DFT results

## h-BN
PBE results
electron effective mass: 0.53 m_e

## cubic Na3CaYSe4 (No. 215)
PBEsol results
electron effective mass: 0.37 m_e

## monoclinic Ge2Sc2Se2Te3 (No. 8)
PBEsol results
electron effective mass: 0.61 m_e

## monoclinic Mg4As2BrCl (No. 10)
r2SCAN results
remark: doubtful
electron effective mass: 0.32 m_e

## trigonal ordered Mg0.5Zn0.5O (No. 156), -0.8% biaxial strain in the (0001) plane
PBE results
electron effective mass: 0.28 m_e

## cubic Ca3AsCl3 (No. 221)
PBEsol results
electron effective mass: 0.42 m_e

## tetragonal ScLuAl2O6 (No. 121)
PBE results
electron effective mass: 1.31 m_e

## rhombohedral Li6TeO6 (No. 148), +2.4% biaxial strain in the (0001) plane
PBE results
electron effective mass: 0.72 m_e

## orthorhombic GeZrO4 (No. 31)
PBEsol results
electron effective mass: 0.39 m_e

## Al2AsSb (P3m1)
r2SCAN results
electron effective mass: 0.13 m_e

## trigonal PbZnSSe (No. 156)
PBE results
electron effective mass: 0.79 m_e

## trigonal PbSrSb4O12 (No. 162)
PBEsol results
electron effective mass: 0.39 m_e

## orthorhombic Cu3BiS3 (No. 19)
PBE results
remark: doubtful
electron effective mass: 0.65 m_e

## orthorhombic ordered Sn0.5Ge0.5S (No. 31)
LDA results
electron effective mass: 0.20 m_e

## monoclinic SiCO4 (No. 9)
LAK results
electron effective mass: 0.53 m_e

## monoclinic Ga2AlBN4 (No. 6), -3% biaxial strain in the (001) plane, other dimensions held
PBE results
electron effective mass: 0.37 m_e